compound  space group  case  functional  remark  result
ScY3O6  R3  +0.8% strain applied along the [0001] axis  r²SCAN+D3(BJ)-ATM  doubtful  effective mass of electrons 0.76 m₀
ZnCrTa2  P4/mmm  -  MACE-MPA-0 (machine-learned potential)  -  B0 137 GPa
TiGeO4  I-4  -  DFT-PBEsol  doubtful  direction-averaged hole mass mh (harmonic mean) 3.173 m₀
CrCdKBr6  P312  (0001) biaxial strain, ε = -0.5%  DFT (r2SCAN)  -  net magnetic moment μ 0.3 μ_B/atom
InBiCl6  R-3  -  BEEF-vdW  -  effective mass of electrons 0.89 m₀
Sn3HfS3Se5  P3m1  +2% biaxial strain in the (0001) plane  r²SCAN+rVV10  -  absorption edge at α = 10 μm⁻¹ 2.015 eV; reflectance at 589 nm 33.05 %; real part of the complex refractive index at 589 nm 3.606; real part of the complex refractive index at 193 nm 2.032; extinction coefficient at 193 nm 2.458
Mg2Ti2Ir2InAl  P-4m2  +1% biaxial strain in the (001) plane  hybrid DFT (HSE06)  -  theoretical Eg^dir 1.587 eV; median optical transition energy 3.483 eV; E_strain 1.270 meV/atom; average in-plane stress (tensile positive) 1.462 GPa
Ni2InCuSn4  P-3m1  -  hybrid DFT (HSE06)  -  lowest q = 0 optical phonon frequency ν_opt (minus sign if imaginary) 56.43 cm^-1
tellurium(IV) oxide  Ima2  -  DFT (r2SCAN)  -  direction-averaged hole mass mh (harmonic mean) 1.644 m₀
NiSc2Mg  P4/mmm  -  PBEsol+DMFT  -  max. long-lived d moment (PM state) 0.072 μ_B; largest equal-time local magnetic moment of any d shell 1.015 μ_B; quasiparticle mass enhancement 1/Z 1.094
Zn2HgSnS4  I-42m  (001) biaxial strain, ε = -3%  TASK  doubtful  effective mass of electrons 0.73 m₀
K2Mg2SbBi  P4mm  -  rSCAN  doubtful: it includes the strain energy of another functional's geometry  formation enthalpy -0.7 eV atom⁻¹